Calculated properties

Q: What does HSE06@PBE give for a two-dimensional (2D) nanosheet of PtS$_{2}$ (+1.2% biaxial strain in its plane)?
A: The ionization potential is 7.00 eV.